Crystal; Symmetry; System; Method; ΔH_sol(Re on Ta site) [eV]; ΔH_sol(Re on Ta site) at saturation [eV]; Volume change per Re atom substituting for Ta [Å³]
HfTaC2; #166; isolated Re solute atom; r2SCAN; 1.21; 1.34; -2.4